Simulation summary

At the HSE06 ΔSCF on r2SCAN geometries level, a random atom in amorphous In-Ga-Zn-O (In:Ga:Zn = 5:1:3) (defectless) (remark: not checked against measurements; a learned potential made the glass) shows an O 1s BE shift vs. the defect-free film's O mean (highest of 48 sites) of 0.81 eV, a 1σ width of the O 1s core-level shift (CLS) distribution for 48 sites of 0.36 eV, an O 1s core-level binding energy shift relative to the O average in the defect-free film, averaged over the 6 sites bonded to 2 In and 1 Ga of 0.14 eV, an O 1s core-level binding energy shift relative to the O average in the defect-free film, averaged over the 5 sites bonded to 2 In and 1 Zn of -0.52 eV and an O 1s core-level binding energy shift relative to the O average in the defect-free film, averaged over the 10 sites bonded to 2 In and 2 Zn of 0.03 eV.
At the HSE06 ΔSCF on r2SCAN geometries level, an O atom (of a hydroxyl; neighbours Ga at 1.90 Å (which has 4 O), Ga at 2.06 Å (5 O); H at 0.977 Å; 0.98 Å from the defect) at interstitial H (charge +1; as a hydroxyl; nearest metals Ga at 2.4 Å, Ga at 2.6 Å, Ga at 2.9 Å, Ga at 2.9 Å and In at 3.1 Å) in amorphous InGaO_x (In/Ga = 1/5) (remark: a learned potential made the glass; includes a lasting rearrangement of the glass; without the cell's charged background, about 0.2 eV higher per unit of positive charge) shows a XPS chemical shift ΔEb of the O 1s level relative to its mean in the defect-free film of 1.45 eV.
At the HSE06 ΔSCF level, an O atom (bonded to 3 Al at 1.77 to 1.87 Å; 2.4 Å from the defect's centre; 5.3 Å into the amorphous Al2O3 from the other interface) at an O vacancy (charge 0; 5.2 Å into the amorphous Al2O3 from the interface) in a stack of amorphous Al₂O₃/amorphous InGa₃Zn₂O₈ heterostructure (remark: atoms' shifts narrowly missed their lab check; one small model of the interface) shows an O 1s binding energy shift relative to the average inside the defect-free amorphous Al₂O₃ of -0.09 eV.
According to r2SCAN ΔSCF on r2SCAN+rVV10 geometries, an O atom (bonded to N of the surface) of reacted O3 (split into HO2 (with H from the slab, on Hf) and H2NO (with NH2 from the slab, with no bond to the surface)) on aminated m-HfO₂(001) surface with bridging NH₂ and bridging OH coverages of 3.8 and 3.8 nm⁻², respectively (adsorption density 0.95 nm⁻²) (remark: not checked against measurements; the surface is metastable, as it has a lower form; other products may be lower; less sure, as electrons probably drifted into a level that the hole pulls down) has a ΔBE(O 1s) vs. O bonded to O in O₃(g) of -4.49 eV and a final-state contribution ΔE_final to the O 1s BE shift from O bonded to a neighboring O in gaseous O₃ of -2.28 eV.
According to LAK ΔSCF on r2SCAN geometries, an O atom (neighbours Zn at 1.93 Å (which has 3 O), Zn at 2.01 Å (4 O), In at 2.18 Å (6 O), In at 2.20 Å (5 O); 2.59 Å from the defect) at an O vacancy (charge +2; the missing O was bonded to 3 In and 1 Zn; nearest metals In at 2.2 Å, Zn at 2.2 Å, In at 2.5 Å, In at 2.5 Å and Zn at 3.2 Å) in amorphous InZnO_x (In/Zn = 1/2) (remark: not checked against measurements; a learned potential made the glass; includes a lasting rearrangement of the glass; without the cell's charged background, about 0.2 eV higher per unit of positive charge) has a XPS chemical shift ΔEb of the O 1s level relative to its mean in the defect-free film of 0.31 eV.
At the HSE06 ΔSCF on r2SCAN geometries level, an O atom (neighbours In at 2.10 Å (which has 4 O), In at 2.17 Å (4 O), In at 2.18 Å (6 O), In at 2.25 Å (7 O); 2.7 Å from the defect) at an O vacancy (charge 0; the missing O was bonded to 4 In; nearest metals In at 1.7 Å, In at 2.2 Å, In at 2.4 Å, In at 2.8 Å and In at 3.3 Å) in amorphous InGaO_x (In/Ga = 3/1) (remark: not checked against measurements; a learned potential made the glass; it may ionize in a larger cell) shows a XPS chemical shift ΔEb of the O 1s level relative to its mean in the defect-free film of 0.16 eV.
According to r2SCAN ΔSCF, an O atom (bonded to 2 W at 2.19 to 2.20 Å and 2 Hf at 2.23 to 2.25 Å; 2.6 Å from the defect's centre; 1.6 Å into the orthorhombic Hf0.5Zr0.5O2 from the electrode's outer plane that the polarization points away from) at an O vacancy (1.4 Å outside the electrode's outer plane that the polarization points away from) in a stack of orthorhombic Hf0.5Zr0.5O2 between W(001) electrodes with 6.0 more O per nm² (remark: atoms' shifts narrowly missed their lab check; one small model of the interface; the stack has a lower, rebuilt form; atoms move off their sites; the defect has rebonded away from its first site) has an O 1s BE shift vs. the same atom without the defect of 0.72 eV.
According to LAK ΔSCF on r2SCAN geometries, an O atom (of a hydroxyl; neighbours In at 2.14 Å (which has 5 O), Zn at 2.21 Å (4 O), In at 2.27 Å (6 O); H at 0.984 Å; 0.98 Å from the defect) at interstitial H (charge -1; as a hydroxyl; nearest metals In at 2.4 Å, Ga at 2.5 Å, In at 2.5 Å, In at 2.6 Å and Zn at 2.7 Å) in amorphous In-Ga-Zn oxide (In:Ga:Zn = 4:1:1) (remark: a learned potential made the glass; it may ionize in a larger cell; metals trap two of the electrons, and in HSE06 such forms are almost never as stable as charge +1; includes a lasting rearrangement of the glass; without the cell's charged background, about 0.2 eV higher per unit of positive charge) has a XPS chemical shift ΔEb of the O 1s level relative to its mean in the defect-free film of 2.07 eV.
According to r2SCAN ΔSCF on HSE06 geometries, an O atom (bonded to 3 Si at 1.72 to 1.84 Å; 4.8 Å from the defect's centre; 5.9 Å into the amorphous SiO2 from the other interface) at an O vacancy (charge +2; 4.6 Å into the amorphous SiO2 from the interface) in a stack of SiO₂/4H-SiC(1-100) (remark: atoms' shifts narrowly missed their lab check; one small model of the interface; atoms move off their sites; not converged with the cell's size) has an O 1s binding energy shift relative to the average inside the defect-free amorphous SiO₂ of 2.96 eV.
According to PBEsol ΔSCF on r2SCAN geometries, an O atom (bonded to 1 Al at 1.90 Å and 2 Hf at 2.00 to 2.12 Å; 2.7 Å from the defect's centre; 1.9 Å into the monoclinic HfO2(001) from the electrode's outer plane) at a Ti vacancy (in the electrode's outer plane) in a stack of m-phase HfO₂(001) contacted on both sides by Ti₃AlC(001) (remark: atoms' shifts narrowly missed their lab check; one small model of the interface; atoms move off their sites; the stack's own moments are left out) has an O 1s BE shift vs. the same atom without the defect of 0.26 eV, an initial-state term of ΔEB(O 1s) relative to the same atom in the defect-free model of 0.14 eV and a final-state contribution to the O 1s core-level shift relative to the same atom without the defect of 0.12 eV.
According to PBEsol ΔSCF on r2SCAN geometries, an added O atom (bonded to 4 Ru at 1.91 to 1.93 Å; 3.5 Å into the electrode from the electrode's outer plane) at interstitial O (3.5 Å into the electrode from the electrode's outer plane) in a stack of amorphous SiO₂ layer between (0001)-oriented ruthenium electrodes with an additional 1.1 oxygen atoms per square nanometre (remark: atoms' shifts narrowly missed their lab check; one small model of the interface; the shift's zero is unsure by a few tenths of an eV; includes this model's interface dipole) has an O 1s core-level shift relative to the mean binding energy 3 to 5.5 Å from the metal in defect-free amorphous SiO₂ of -0.21 eV, an initial-state O 1s binding-energy shift with respect to the mean peak position 3–5.5 Å from the metal in amorphous SiO₂ without the defect of 2.36 eV and an O 1s final-state shift relative to the mean line of defect-free amorphous SiO₂ between 3 and 5.5 Å from the metal of -2.57 eV.
According to PBEsol ΔSCF on HSE06 geometries, an O atom (bonded to 2 Si at 1.64 to 1.66 Å with an angle of 137°; 1.7 Å from the defect's centre; 1.9 Å into the amorphous SiO2 from the interface) at a Si dangling bond (backed by two O and one Si) (charge 0; spin moment 1 μB; 1.4 Å into the amorphous SiO2 from the interface) in a stack of SiO₂-covered Si(111) (remark: atoms' shifts narrowly missed their lab check; one small model of the interface; the mean of any spin-split line) has an O 1s binding energy shift relative to the average inside the defect-free amorphous SiO₂ of -0.84 eV.
According to LAK ΔSCF on r2SCAN geometries, an O atom (neighbours Ga at 1.90 Å (which has 4 O), Zn at 1.99 Å (4 O), Zn at 2.07 Å (4 O), Zn at 2.10 Å (4 O); 2.2 Å from the defect) at an O vacancy (charge +2; the missing O was bonded to 2 Ga and 1 Zn; nearest metals Ga at 2.0 Å, Zn at 2.5 Å, Zn at 3.1 Å, Ga at 3.2 Å and Zn at 3.4 Å) in amorphous In-Ga-Zn-O (In:Ga:Zn = 1:3:6) (remark: not checked against measurements; a learned potential made the glass; includes a lasting rearrangement of the glass; without the cell's charged background, about 0.2 eV higher per unit of positive charge) has a XPS chemical shift ΔEb of the O 1s level relative to its mean in the defect-free film of 0.95 eV.
At the LAK ΔSCF on r2SCAN geometries level, an O atom (of a hydroxyl; neighbours Zn at 1.93 Å (which has 5 O), In at 2.10 Å (6 O); H at 0.973 Å; 0.97 Å from the defect) at interstitial H (charge +1; as a hydroxyl; nearest metals Zn at 2.6 Å, Ga at 2.8 Å, In at 2.8 Å, In at 2.8 Å and Ga at 2.9 Å) in amorphous In-Ga-Zn-O (In:Ga:Zn = 2:1:3) (remark: a learned potential made the glass; includes a lasting rearrangement of the glass; without the cell's charged background, about 0.2 eV higher per unit of positive charge) shows a XPS chemical shift ΔEb of the O 1s level relative to its mean in the defect-free film of 0.66 eV.
According to PBEsol ΔSCF on r2SCAN+rVV10 geometries, an O atom (in C3H7O; bonded to C, and to 3 Ta of the surface) of reacted iPrOH (split into C3H7O (on Ta) and H (on Ta)) on bare θ-TaN(0001), ending in Ta (adsorption density 1.12 nm⁻²) (remark: not checked against measurements; the surface is metastable, as it has a lower form; other products may be lower) has a core-level O 1s binding-energy shift (relative to O bonded to H and C in gaseous iPrOH, after adding the adsorbate-free surface's work function) of -0.69 eV.
At the HSE06 ΔSCF on r2SCAN geometries level, a complex of a Be vacancy defect and a F dopant on an O site in wurtzite BeO (P6₃mc, #186) (charge -1, atom: O with 3 Be at 1.54 to 1.55 Å, 1.8 Å from the defect) (remark: such values missed their lab check) shows a change in oxygen 1s binding energy from its perfect-crystal value of -2.23 eV.
According to r2SCAN ΔSCF, B on Si's site next to interstitial K in α-quartz SiO2 (P3221) (charge 0, atom: O with 1 B at 1.50 Å, 1 Si at 1.60 Å and 1 K at 2.47 Å, 1.5 Å from the defect) (remark: such values missed their lab check) has a change in oxygen 1s binding energy from its perfect-crystal value of -1.09 eV, an initial-state contribution to the O 1s core-level shift relative to the perfect crystal of -0.95 eV and a ΔEB(O 1s) due to final-state effects (vs. the pristine host) of -0.14 eV.
According to r2SCAN ΔSCF on HSE06 geometries, an O atom (bonded to 2 Zn at 1.98 to 2.00 Å and 2 In at 2.19 Å; 2.7 Å from the defect's centre; 6.4 Å into the amorphous InGaZnO4 from the interface) at interstitial O (charge -2; 4.4 Å into the amorphous InGaZnO4 from the interface) in a stack of amorphous SiO2 on amorphous InGaZnO4 (remark: atoms' shifts narrowly missed their lab check; one small model of the interface; atoms move off their sites; not converged with the cell's size) has an O 1s binding energy shift relative to the average inside the defect-free amorphous InGaZnO₄ of -1.01 eV.
At the HSE06 ΔSCF on r2SCAN+rVV10 geometries level, a surface O atom (bonded to H and 2 La, and to Zr of the adsorbate; level with the adsorbate-free surface's top heavy atom) beside the adsorbed product of the step O-H* + O-Zr(NMe2)3* → (O)2Zr(NMe2)2* + HNMe2 (earlier: Zr(NMe2)4 binds at O-H and loses NMe2 as HNMe2) on hydroxyl-terminated hexagonal La₂O₃(0001) with a surface OH density of 10.0 nm⁻² (adsorption density 0.83 nm⁻²) (remark: its lab check passed, but had no case like this; one of several forms of this termination; the surface is metastable, as it has a lower form; the substrate's O line converged slowly; the product may have lower forms; a little less sure, as it converged slowly) shows an O 1s relative binding energy (substrate line set to zero) of 2.76 eV.
According to PBEsol ΔSCF on HSE06 geometries, an O atom (bonded to 3 Al at 1.80 to 1.90 Å; 1.9 Å from the defect's centre; 3.8 Å into the amorphous Al2O3 from the interface) at an O vacancy (charge +2; 5.1 Å into the amorphous Al2O3 from the interface) in a stack of amorphous Al₂O₃/amorphous InGaZn₄O₇ heterostructure (remark: atoms' shifts narrowly missed their lab check; one small model of the interface; includes a wider rearrangement of the stack) has an O 1s binding energy shift relative to the average inside the defect-free amorphous Al₂O₃ of 1.88 eV, an oxygen 1s chemical shift excluding final-state screening, referred to the average photoemission line inside the amorphous Al₂O₃ film without the defect of 1.91 eV and a core-hole screening part of the oxygen 1s XPS peak shift from the mean position inside the defect-free amorphous Al₂O₃ layer of -0.03 eV.
According to LAK ΔSCF on r2SCAN geometries, an O atom (of a hydroxyl; neighbours In at 2.17 Å (which has 6 O), In at 2.25 Å (6 O), In at 2.25 Å (5 O); H at 0.987 Å; 0.99 Å from the defect) at interstitial H (charge +1; as a hydroxyl; nearest metals In at 2.6 Å, In at 2.7 Å, In at 2.7 Å, In at 2.8 Å and In at 2.8 Å) in amorphous In-Zn oxide (In:Zn = 5:1) (remark: a learned potential made the glass; without the cell's charged background, about 0.2 eV higher per unit of positive charge) has a XPS chemical shift ΔEb of the O 1s level relative to its mean in the defect-free film of 1.77 eV.
At the PBEsol ΔSCF on r2SCAN geometries level, a complex of a Ta dopant on a Hf site and an Al dopant on a Hf site in HfZrO₄ (Pc, #7) (polar orthorhombic phase, Hf and Zr in alternate (001) planes, charge 0, atom: O with 1 Al at 2.04 Å, 2 Zr at 2.16 to 2.40 Å and 1 Ta at 2.23 Å, 2.0 Å from the defect) (remark: such values missed their lab check) shows an O 1s XPS chemical shift vs. the equivalent site in the defect-free crystal of -0.22 eV and an O 1s core-level binding energy shift relative to the average over O sites in the perfect crystal of 0.00 eV.
According to PBEsol ΔSCF on HSE06 geometries, an O atom (bonded to 3 Al at 1.76 to 2.08 Å; 2.8 Å from the defect's centre; 5.1 Å into the amorphous Al2O3 from the interface at the Ga face (0001) of Al0.25Ga0.75N) at an O vacancy (charge 0; 3.6 Å into the amorphous Al2O3 from the interface at the Ga face (0001) of Al0.25Ga0.75N) in a stack of Al₂O₃/Al₀.₂₅Ga₀.₇₅N(0001) interface (remark: atoms' shifts narrowly missed their lab check; one small model of the interface; the glass has partly ordered) has an O 1s binding energy shift relative to the average inside the defect-free amorphous Al₂O₃ of -0.67 eV, an oxygen 1s chemical shift excluding final-state screening, referred to the average photoemission line inside the amorphous Al₂O₃ film without the defect of -0.48 eV and a core-hole screening part of the oxygen 1s XPS peak shift from the mean position inside the defect-free amorphous Al₂O₃ layer of -0.19 eV.
According to r2SCAN ΔSCF, an O atom (neighbours Ga at 1.94 Å (which has 4 O), In at 2.10 Å (5 O), In at 2.16 Å (6 O); 1.68 Å from the defect) at an O vacancy (charge +2; the missing O was bonded to 4 In; nearest metals In at 2.3 Å, In at 2.4 Å, In at 2.4 Å, Zn at 2.8 Å and In at 3.3 Å) in amorphous In-Ga-Zn-O (In:Ga:Zn = 1:1:2) (remark: not checked against measurements; a learned potential made the glass; includes a lasting rearrangement of the glass; without the cell's charged background, about 0.2 eV higher per unit of positive charge) has a XPS chemical shift ΔEb of the O 1s level relative to its mean in the defect-free film of -0.04 eV.
At the HSE06 ΔSCF level, an O atom (bonded to 4 Hf at 2.08 to 2.20 Å; 2.7 Å from the defect's centre; 5.2 Å into the monoclinic HfO2 from the interface) at an O vacancy (charge -2; 5.9 Å into the monoclinic HfO2 from the interface) in a stack of monoclinic HfO2(001) on amorphous SiO2 (remark: atoms' shifts narrowly missed their lab check; one small model of the interface) shows an O 1s binding energy shift with respect to the average peak position within the monoclinic HfO₂ without the defect of -0.32 eV.
At the RPBE ΔSCF on r2SCAN+rVV10 geometries level, an O atom (bonded to H and C, and to Ir of the surface; donating an H bond to O) of intact adsorbed tBuOH on Ir(111) with one fcc-bound O atom per four top-layer Ir atoms (2×2 periodicity) (adsorption density 0.98 nm⁻²) (remark: not checked against measurements) shows a core-level O 1s binding-energy shift (relative to O bonded to H and C in gaseous tBuOH, after adding the adsorbate-free surface's work function) of -0.44 eV.
At the HSE06 ΔSCF on r2SCAN geometries level, an O atom (neighbours Ga at 1.86 Å (which has 4 O), Ga at 1.86 Å (5 O), In at 2.25 Å (6 O)) in amorphous In-Ga-Zn-O (In:Ga:Zn = 1:2:1) (quenched sample no. 7, free of defects) (remark: not checked against measurements; a learned potential made the glass) shows a XPS chemical shift ΔEb of the O 1s level relative to its mean in the defect-free film of -0.21 eV.
According to PBEsol ΔSCF on r2SCAN+rVV10 geometries, an O atom (bonded to C and Hf; accepting an H bond from O; one of 4 alike) of intact adsorbed Hf(OEt)4 on α-Al₂O₃ (0001) (hydroxylated, bridging OH: 15.3 nm⁻²) (adsorption density 0.73 nm⁻²) (remark: not checked against measurements) has a core-level O 1s binding-energy shift (relative to O bonded to C and Hf in gaseous Hf(OEt)4, a mean over 4 such atoms) of -0.81 eV.
At the HSE06 ΔSCF on r2SCAN geometries level, an O atom (neighbours Ga at 1.85 Å (which has 4 O), In at 2.11 Å (6 O), In at 2.19 Å (4 O); 2.78 Å from the defect) at interstitial H (charge -1; as H on metal; nearest metals In at 1.8 Å, In at 1.9 Å, In at 3.1 Å, In at 3.3 Å and Ga at 3.4 Å) in amorphous In-Ga-Zn-O (In:Ga:Zn = 3:1:1) (remark: not checked against measurements; a learned potential made the glass; usually not the lowest form at this charge; without the cell's charged background, about 0.2 eV higher per unit of positive charge) shows a XPS chemical shift ΔEb of the O 1s level relative to its mean in the defect-free film of -0.25 eV.
At the PBEsol ΔSCF on HSE06 geometries level, an O atom (bonded to 2 Si at 1.60 Å with an angle of 158°; 4.2 Å from the defect's centre; 3.0 Å into the amorphous SiO2 from the SiO2/HfO2 interface nearest the channel's upper face) at a Si dangling bond (backed by two Si and one Ge) with added F (charge 0; 0.2 Å into the amorphous SiO2 from the Si0.5Ge0.5/SiO2 interface at the channel's upper face) in a stack of HfO₂/SiO₂ gate stack on Si₀.₅Ge₀.₅(001) biaxially strained to Si (remark: atoms' shifts narrowly missed their lab check; one small model of the interface; the alloy is an ordered stand-in) shows an O 1s core-level shift relative to the mean binding energy inside the defect-free amorphous SiO₂ on the channel's upper face of -0.10 eV, an initial-state part of the O 1s shift relative to the mean line inside the amorphous SiO₂ on the channel's upper face without the defect of -0.24 eV and a screening part of the O 1s core-level binding-energy shift vs. the average line in defect-free a-SiO₂ on the channel's upper face of 0.14 eV.
At the PBEsol ΔSCF on r2SCAN+rVV10 geometries level, an O atom (bonded to C and Si, and to Ti of the surface; O-C 1.42 Å, O-Si 1.71 Å, O-surface Ti 2.27 Å) of intact adsorbed Si(nPr)(OMe)3 on pristine TiN (100) facet (adsorption density 0.56 nm⁻²) (remark: not checked against measurements; the hole is probably overscreened in this small cell) shows a core-level O 1s binding-energy shift (relative to O bonded to C and Si in gaseous Si(nPr)(OMe)3, after adding the adsorbate-free surface's work function) of -1.47 eV.
At the LAK ΔSCF on r2SCAN geometries level, an O atom (neighbours Ga at 1.90 Å (which has 4 O), Ga at 1.97 Å (5 O), In at 2.20 Å (5 O), In at 2.24 Å (6 O); 2.45 Å from the defect) at an O vacancy holding one H (charge +1; as H on metal; the missing O was bonded to 1 In and 2 Ga; nearest metals Ga at 1.7 Å, In at 2.0 Å, Ga at 2.6 Å, Ga at 3.3 Å and In at 3.4 Å) in amorphous InGaO_x (In/Ga = 1/2) (remark: not checked against measurements; a learned potential made the glass; without the cell's charged background, about 0.2 eV higher per unit of positive charge) shows a XPS chemical shift ΔEb of the O 1s level relative to its mean in the defect-free film of 0.60 eV.